Simulation summary

Ti4SbN2S [#187] / PET-MAD-S 1.6 (machine-learned potential) / formation energy -1.50 eV atom⁻¹
SrMgZnCuSi2 [C2/m] / PET-OMat-S (machine-learned potential) / formation energy -0.27 eV atom⁻¹
MoRu [C2] / r²SCAN / formation energy 0.09 eV atom⁻¹
TaMnRh6 [#123] / r2SCAN+rVV10 (remark: doubtful: it includes the strain energy of another functional's geometry) / formation energy -0.43 eV atom⁻¹
RuPt5 [#123] / SevenNet-l3i5 (machine-learned potential) / formation energy -0.02 eV atom⁻¹
AsP [#12] / rVV10 / formation energy 0.05 eV atom⁻¹
NbV2Ga2 [#12] / HSE06 (remark: doubtful: it includes the strain energy of another functional's geometry) / formation energy -0.28 eV atom⁻¹
ordered Ag2Te0.5Se2.5 [#87] / HSE06 (remark: doubtful: it includes the strain energy of another functional's geometry) / formation energy -0.02 eV atom⁻¹
fergusonite TbNbO4 / PBEsol / formation energy -3.19 eV atom⁻¹
K4CdP2 [#166] / r²SCAN / formation energy -0.47 eV atom⁻¹
Sr2PtSn6 [#164] / PET-MAD-S 1.6 (machine-learned potential) / formation energy -0.50 eV atom⁻¹
Hf4InC2Sb [#187] / LDA (remark: doubtful: it includes the strain energy of another functional's geometry) / formation energy -0.82 eV atom⁻¹
ordered FeSi0.75Ge1.25 [#5] / PBEsol / formation energy -0.15 eV atom⁻¹
ordered FeSi0.75Ge0.25 [#229] / SCAN / formation energy -0.27 eV atom⁻¹
Ti2AgAu3Ga2 [#99] / HSE06 / formation energy -0.24 eV atom⁻¹
BaPd2Ga [#194] / r2SCAN+SOC (remark: doubtful: it includes the strain energy of another functional's geometry) / formation energy -0.71 eV atom⁻¹